Simulation summary

Q: What does r2SCAN give for Na2AgPdF6 (P1)?
A: The mean electron mass is 2.40 electron masses.

Task: estimate the r2SCAN result for Y(CN2)F (P21/m).
Answer: mean electron mass 1.20 electron masses

Q: What does r2SCAN give for Cs3Tl(SO4)2 (P-3m1)?
A: The mean electron mass is 0.61 electron masses.

Q: What does r2SCAN+rVV10 give for C4H16CoN11O3 (C2/c)?
A: The mean electron mass is 21.00 electron masses.

Q: What does r2SCAN+rVV10 give for Cs4Y3ScSe8 (R-3m)?
A: The mean electron mass is 0.61 electron masses.

Q: What does r2SCAN+U give for Ba2CoSi2O7 (P-421m)?
A: The mean electron mass is 4.80 electron masses.

Task: estimate the r2SCAN+rVV10 result for CsSrSbCl6 (P312).
Answer: mean electron mass 1.40 electron masses

Q: What does r2SCAN give for Rb2Zn3O4 (C2/c)?
A: The mean electron mass is 0.31 electron masses.

Task: estimate the r2SCAN+rVV10 result for C9H10ClNO (P-1).
Answer: mean electron mass 5.30 electron masses

Task: estimate the r2SCAN result for BaAl2GeO6 (C2/c).
Answer: mean electron mass 0.44 electron masses

Q: What does r2SCAN give for HoY4N5 (I4/mmm)?
A: The mean electron mass is 0.22 electron masses.

Q: What does r2SCAN+rVV10 give for PtSeS (C2/m)?
A: The mean electron mass is 0.46 electron masses.

Q: What does r2SCAN give for BaMg2H6 (P4/mmm)?
A: The mean electron mass is 0.41 electron masses.

Task: estimate the r2SCAN+rVV10 result for Ba4N2ClF (R-3m).
Answer: mean electron mass 0.60 electron masses

Task: estimate the r2SCAN+rVV10 result for KSc(C2O4)2·2H2O (P6222).
Answer: mean electron mass 5.30 electron masses

Task: estimate the r2SCAN+rVV10 result for C16H12N2O5 (P-1).
Answer: mean electron mass 9.80 electron masses

Task: estimate the r2SCAN+rVV10 result for stibnite antimony trisulfide (Pnma).
Answer: mean electron mass 0.45 electron masses

Q: What does r2SCAN give for AcScMoO6 (P312)?
A: The mean electron mass is 2.70 electron masses.

Q: What does r2SCAN+rVV10 give for C26H29NO6 (P1)?
A: The mean electron mass is 19.00 electron masses.

Task: estimate the r2SCAN+rVV10 result for C7H5NO5Sr (P-1).
Answer: mean electron mass 11.00 electron masses

Q: What does r2SCAN give for NaLi2YBi2 (P-3m1)?
A: The mean electron mass is 0.52 electron masses.

Task: estimate the r2SCAN result for GeSi15 (P-1).
Answer: mean electron mass 0.29 electron masses

Q: What does r2SCAN+U give for LiY2CrO6 (P21/c)?
A: The mean electron mass is 3.90 electron masses.

Q: What does r2SCAN give for Ag8SiSe6 (Pmn21)?
A: The mean electron mass is 0.11 electron masses.